DFT results

r²SCAN+rVV10 predicts that a bilayer of boron phosphide on MoSSe (Se-Mo-S from the bottom) with its upper layer shifted 7/12 of the cell's long diagonal from AbA Ac stacking (sites lettered from the bottom, anions in capitals, strained to a common lattice, AbA Ba is at 1/3) (remark: not checked against measurements) has a stacking energy relative to AbA Ba of -17.09 meV per unit cell, a spacing of the atomic planes bounding the van der Waals gap of 3.404 Å and a ΔV (top vacuum − bottom vacuum) of -520.5 mV.